Calculated properties

Compound, Space group, System, Functional, Remark, Result
hexagonal GaN, -, "S_N-Fᵢ, charge 0, Cs symmetry, local vibrational mode: the 3rd highest of 7, mostly of atoms other than the defect's F, in a phonon gap", HSE06 at r2SCAN's lattice, "its lab check passed, but had no case like this", vibrational frequency in the harmonic approximation 519 cm^-1
monoclinic HfO₂, -, "Ti_Hf-Nᵢ, charge +2, spin 1/2, about C1 symmetry, nucleus: O with 1 N at 1.36 Å, 1 Ti at 2.22 Å and 2 Hf at 2.29 to 2.40 Å, 1.36 Å from the atom with the most spin", r2SCAN on HSE06 geometries, in a test radical the isotropic part was over 25% off the all-electron value, ¹⁷O isotropic hyperfine coupling constant -22.7 MHz; ¹⁷O anisotropic HFCC A_aniso (A∥ = A_iso + 2A_aniso) -22.1 MHz
BN, F4̄3m, "Ni_B defect, charge 0, spin 3/2, about Td symmetry, nucleus: N with 3 B at 1.53 Å and 1 Ni at 1.79 Å, 1.79 Å from the atom with the most spin, mean of 4 alike", r2SCAN on HSE06 geometries, in a test radical the isotropic part was over 25% off the all-electron value, ¹⁴N Fermi contact hyperfine constant 6.95 MHz; nitrogen-14 anisotropic hyperfine parameter (A∥ − a)/2 4.09 MHz
zinc-blende GaP, F-43m, "Ta on Ga's site, in its lowest form at each charge", HSE, the spin is unsure; not checked against measurements, "(0/-1) charge transition level above the VBM at -1.5% hydrostatic volume change 2.176 eV; (0/-1) charge transition level above the VBM at +1.5% hydrostatic volume change 2.195 eV; charge transition level ε(0/-1) relative to the VBM at -2% biaxial strain in the (001) plane, most favorable defect orientation 2.023 eV; Fermi level above EV at which the stable charge state changes between 0 and -1, for the lowest-energy defect orientation at -1% strain under uniaxial stress along [110] 2.107 eV; Fermi level above EV at which the stable charge state changes between 0 and -1, for the lowest-energy defect orientation at +1% strain under uniaxial stress along [110] 2.139 eV"
heavily doped GaSb (F-43m) with 1.56% substitution of Sb by Si ([Si] = 2.7×10²⁰ cm⁻³), -, "periodic array of neutral dopants, at the undoped r2SCAN+rVV10 lattice, no spin-orbit coupling", r²SCAN, the same calculation in HSE06 missed its lab check, Burstein–Moss shift of the undoped host at the same hole concentration in the rigid-band approximation 0.307 eV; optical mass m_opt of the pristine host in the rigid-band approximation (RBA) at equivalent hole doping 0.304 m₀; bare plasma energy for the same number of holes in the rigid bands of the undoped host 1.12 eV
wurtzite AlN, -, "K_Al defect, charge -1, spin 1/2, about Cs symmetry, nucleus: Al with 4 N at 1.87 to 1.90 Å, 4.48 Å from the atom with the most spin, mean of 2 alike", HSE, "the sign means little, as η is near 1", ²⁷Al quadrupolar coupling constant -2.80 MHz; electric field gradient asymmetry parameter 0.93
surface-bound AlClI on aluminum-terminated NiAl(100), -, -, rev-vdW-DF2, "some starts fell apart, so it may be short-lived", sum of net atomic Bader charges over the adsorbate -0.79 e; adsorption-induced work function shift Δφ for a surface area of 1.0 nm² per adsorbate 0.68 eV; maximum harmonic vibrational wavenumber of the adsorbate 506 cm^-1
"TaF* → Ta* + F* elementary step on the (101̄2) facet of TaSi₂ (Si termination, 3.9 Cl/nm² precoverage)", -, 1.53 nm² cell, harmonic transition-state theory on optB88-vdW//rev-vdW-DF2, the same calculation in rev-vdW-DF2 missed its lab check on clean surfaces' barriers, log10 kf(200 °C) in s⁻¹ -1.9; log10 kf(300 °C) in s⁻¹ 0.6; log10 kf(400 °C) in s⁻¹ 2.4
theta-Al₂O₃, -, "Si_Al defect, on the Al site with 4 O neighbours at a mean 1.77 Å, net spin 1 μB at charge 0 and 0 μB at charge -1", DD-r2SCAN, one charge is never the lowest (negative U), ε(-1/0) − Ev 7.55 eV; Ec − ε(-1/0) 1.10 eV
amorphous In-Ga oxide (In:Ga = 2:1), -, "O atom (bonded to 2 In and 2 Ga; 3.95 Å from the defect) at interstitial H (charge +1; as a hydroxyl; nearest metals Ga at 2.5 Å, In at 2.7 Å, In at 2.8 Å, Ga at 3.1 Å and In at 3.1 Å)", HSE06 on r2SCAN geometries, such values missed their lab check; a learned potential made the glass; includes a lasting rearrangement of the glass, ¹⁷O C_Q 1.33 MHz
protolysis reaction IrCl₃(g) + (CH₃)₂NNH₂(g) → Ir(CH₃N(CH₃)NH)Cl₂(g) + HCl(g), -, -, PW6B95-D3(BJ)//ωB97X-D3(BJ), the same calculation in ωB97M-V missed its lab check on transition metals' reaction enthalpies; strong spin-orbit coupling is left out, molar reaction enthalpy ΔrH at T = 298 K -86.3 kJ mol⁻¹
C, Fd-3m, "Mg on C's site next to interstitial H, charge 0, Cs symmetry, local vibrational mode: the 2nd highest of 2, a bend or wag of H across its bond to C", r²SCAN, may depend on the cell's size and k-points, vibrational frequency in the harmonic approximation 1424 cm^-1; harmonic LVM frequency ω with ¹³C instead of ¹²C at one C neighbor 1.04 Å from the defect H atom 1409 cm^-1
a single Mo adatom on Rh(111) with a quarter monolayer of N, -, -, GGA-PBEsol, the same calculation in r2SCAN+rVV10 missed its lab check on metal adatoms; the added element's arrangement is assumed, "adatom adsorption energy, E_ads = E(slab+atom) − E(slab) − E(atom) -6.990 eV"
interstitially dissolved H in the subsurface region of TiSi(210) terminated by Si and Ti, -, "axes b < c < a, 1.0 H atoms/nm², most stable site 2.15 to 4.3 Å deep", rev-vdW-DF2, -, height h of H above the top atoms of the bare surface -4.14 Å; minimum H–Ti interatomic distance 1.97 Å; minimum H–Si interatomic distance 2.40 Å; q_Bader(H) -0.52 e
3C-SiC, F-43m, "C on Si's site next to interstitial H, 3C polytype, charge +1, C3v symmetry, local vibrational mode: the 3rd highest of 4, mostly of atoms other than the defect's H and C, in a phonon gap", PBEsol at r2SCAN's lattice, "its lab check passed, but had no case like this", "ω_harm (90-site cell, 1 k-point) 657 cm^-1"
dissociation of adsorbed SiH₂I₂ into SiH₂I* and I* on Si-terminated MoSi₂(112) (tetragonal phase) bearing 2.4 (CH₃)₃CN per nm², -, 1.65 nm² cell, harmonic transition-state theory on r2SCAN+rVV10//rev-vdW-DF2, the same calculation in rev-vdW-DF2 missed its lab check on clean surfaces' barriers; any barrier to entering the layer is left out, "base-10 logarithm of the reaction probability per incident gas molecule at 300 °C, if not blocked by the layer -4.8"
TaTiN₂, I4₁/amd, "Mgᵢ defect, an ordered alloy", RPBE on r2SCAN geometries, "not checked against measurements; a lower, disordered structure isn't counted; it pushes an atom of Ti off its site", Mg defect formation energy (reference: elemental bulk Mg) 7.48 eV
α-cristobalite SiO₂(101) with a single-silanol surface concentration of 4.9 × 10¹⁴ cm⁻², -, "reaction O-W(NtBu)2(NMe2)* + H2O + H2O → O-W(NtBu)2(OH)* + HNMe2 + H2O (co-reactant's ligand exchange; following O-H* + W(NtBu)2(NMe2)2 → O-W(NtBu)2(NMe2)* + HNMe2; the grafted W is bonded to one O of the surface), 1.63 nm² cell", rev-vdW-DF2//r2SCAN+rVV10, r2SCAN+rVV10 missed its lab check on barriers, "transition-state energy above the adsorbed reactants 0.29 eV; transition-state energy relative to the separated reactants -0.26 eV; back-reaction barrier from the surface-bound products 1.00 eV; overall activation energy (maximum energy increase from any state to any later state, including desorption) 1.41 eV"
polar orthorhombic (Pca21) HfO2 with Y on 6.25% of the cation sites and compensating vacancies on 1.56% of the O sites, -, "clamped to the polar phase's (001) plane at +3% biaxial strain, in its own lowest orientation, one quasi-random Hf30Y2O63 cell", LDA, not checked against measurements, "pseudocubic short-axis length 4.895 Å; intermediate pseudocubic lattice constant 5.142 Å; max(apc, bpc, cpc) 5.350 Å"
Pt interstitial in a-Ta₅₀C₂₅N₂₅, -, "relaxed from the largest voids, mean over sites", r²SCAN, a learned potential made the glass, net Bader charge on Pt at the saddle point of the lowest-barrier jump -0.72 e; Bader volume of Pt at the saddle point of the lowest-barrier hop 20.1 Å^3; magnetic moment of Pt at the easiest hop's saddle 0 μ_B; first-neighbor distance of Pt at the saddle of the hop with the lowest activation energy 2.12 Å
wurtzite Al₀.₈₆B₀.₁₄N(0001) capacitor with Mo-terminated MoN(0001) electrodes under short-circuit boundary conditions, -, "8 cation planes thick, ordered alloy with zigzag chains of the rarer cation, NiAs-type MoN strained to fit the film, single domain, planes counted from the interface that the polarization points away from", r2SCAN+rVV10, not checked against measurements; the electrode is strained by up to 6.4%; an interface reacted, LDOS at EF (cation plane 7) 0.0037 per eV per cation; LDOS at EF (cation plane 8) 0.027 per eV per cation
a-InGaZnO₄ (cooling rate 3 K/ps), -, "O atom (bonded to 1 In and 2 Ga; 2.81 Å from the defect) at an O vacancy holding two H (charge +2; as one H on metal and a hydroxyl; the missing O was bonded to 2 In and 2 Zn; nearest metals In at 2.1 Å, In at 2.1 Å, Zn at 2.2 Å, Zn at 2.5 Å and Ga at 3.4 Å)", LAK on r2SCAN geometries, such values missed their lab check; a learned potential made the glass, ¹⁷O C_Q 5.25 MHz
SiO₂/GaN(11̄00) stack, -, "Ga dangling bond (backed by three N) (charge +1; 1.0 Å into the GaN from the interface; nearest its centre are Ga at 0.0 Å, N at 1.9 Å and N at 1.9 Å) in a stack", PBEsol on HSE06 geometries, atoms' shifts narrowly missed their lab check; one small model of the interface, "defect-induced initial-state Ga 2p core-level shift for one atom 0.0 Å from the defect center 1.95 eV; change in N 1s binding energy on introducing the defect (initial-state model, 2-atom average for the lower-valued of 2 kinds of site 1.9 Å from the defect centre) 1.02 eV; change in N 1s binding energy on introducing the defect (initial-state model, single atom, higher in value of 2 kinds of site 1.9 Å from the defect centre) 1.08 eV; defect-induced initial-state Ga 2p binding-energy shift averaged over 2 atoms 3.0 Å from the defect center 0.69 eV; defect-induced initial-state Si 2p core-level shift for one atom 3.1 Å from the defect center 0.68 eV; defect-induced initial-state Ga 2p binding-energy shift averaged over 2 atoms 3.1 Å from the defect center 0.61 eV"
AlF₃, -, "F knock-on, α-AlF3 structure, bonded to 2 Al, 176-atom cell at 0 K, kicked about 3° off [0001], 54° from pointing at a bonded neighbour, on a line that passes 0.8 Å from the F atom 4.1 Å ahead", r2SCAN molecular dynamics, not checked against measurements; from the kinematics of one head-on collision with a free atom, threshold Xe ion energy for any lasting displacement damage 34.0 eV; minimum electron kinetic energy to reach the recoil threshold for any residual lattice damage 117 keV
clean Si(001)-2x1 with its in-plane lattice constant changed by −1.5%, -, "neutral S atom on Si's site, 2.29 nm² cell", RPBE//r2SCAN+rVV10, r2SCAN+rVV10 missed its lab check; its electronic state is in doubt; may include the trapping of the dopant's carrier, "layer-9-to-layer-3 segregation energy, beneath-dimer-row position, negative values favour segregation -1.00 eV; E(layer 4, between dimer rows) − E(layer 9) -0.20 eV; segregation energy to the 6th atomic layer from the 9th (negative = energetically favored) -0.09 eV"
amorphous Ga-Zn oxide (Ga:Zn = 2:1), -, "Zn atom (bonded to 4 O; 3.22 Å from the defect) at an O vacancy holding one H (charge -1; as H on metal; the missing O was bonded to 3 Ga; nearest metals Ga at 1.6 Å, Ga at 1.7 Å, Ga at 2.2 Å, Zn at 3.3 Å and Ga at 3.5 Å)", LAK on r2SCAN geometries, such values missed their lab check; a learned potential made the glass; metals trap two of the electrons, ⁶⁷Zn NQCC (C_Q) 11.6 MHz
ZrHfO₄, Pc, "S_O defect, polar orthorhombic phase, Hf and Zr in alternate (001) planes, charge -1, spin 1/2, on the O site with 1 Hf and 2 Zr at a mean 2.11 Å, about C1 symmetry, nucleus: Zr with 7 O at 2.01 to 2.34 Å, 3.83 Å from the atom with the most spin", PBEsol on HSE06 geometries, not checked against measurements, CQ(⁹¹Zr) 31.8 MHz
"barium-doped Hf₀.₅Zr₀.₅O₂, monoclinic P21/c polymorph, 6.25% cation-site substitution, 3.12% of O sites vacant as compensation", -, "clamped to the polar phase's (111) plane at 0% biaxial strain, in its own lowest orientation, one quasi-random Hf15Zr15Ba2O62 cell", GGA-PBEsol, not checked against measurements, "energy difference from the polar Pca2_1 film, E − E_film(Pca2_1) 56.2 meV per formula unit"
gaseous LaO(OH), -, name: hydroxooxolanthanum, binary-encounter-Bethe (BEB) theory on G0W0 levels//ωB97X-D3(BJ), not checked against measurements, total electron impact ionisation cross-section at 70 eV 11.0 Å²; total electron impact ionisation cross-section at 100 eV 10.8 Å²; total electron impact ionisation cross-section at 200 eV 8.72 Å²; total electron impact ionisation cross-section at 500 eV 5.20 Å²; total electron impact ionisation cross-section at 1000 eV 3.17 Å²
Y in place of Hf at the 180° domain wall on (010) in polar orthorhombic (Pca21) Hf0.5Zr0.5O2, -, "with the tetragonal pattern kept and the polar layers in register, cations ordered in planes that alternate along c, at -1% biaxial strain across the polar axis, charge -1, defect at (0, 0, 0) of the non-polar parent's cell, one defect per 53 Å² of wall", LDA on r2SCAN+rVV10 geometries, "not checked against measurements; the wall slides freely from some places; the wall is held partway through a step, so it depends on the defects' spacing; uncorrected for its images' field, which can attract the wall", "trapping energy of the defect at the domain wall, positive if attractive 0.409 eV"
(112̄1)[11̄00] symmetric tilt boundary in hexagonal close-packed Ti, -, "pulled along its normal at 0 K with the lateral lattice held, 36-site bicrystal 5.1 Å across at its narrowest with boundaries 13 Å apart, 450 eV cutoff, strain counted from the clean bicrystal's length, tension positive", RPBE, a lower structure of the boundary may exist; the cell's two boundaries interact, σn at ε = 18% 14.5 GPa; σn at ε = 21% 15.3 GPa; σn at ε = 24% 15.9 GPa; σn at ε = 25.5% 16.1 GPa; σn at ε = 26.25% 14.9 GPa; σn at ε = 27% 15.1 GPa
AlRu, Pm3̄m, "V_Ru–I complex, I next to 7 Ru and 7 Al, one Al atom moved from its own site to a site of Ru, including the vacancy's formation, I taken from HI with release of H2, removed Ru referred to the pure element", PBEsol on rescaled r2SCAN geometries, not checked against measurements, solution energy E_sol excluding zero-point energy 3.41 eV; E_sol incl. r2SCAN ZPE 3.44 eV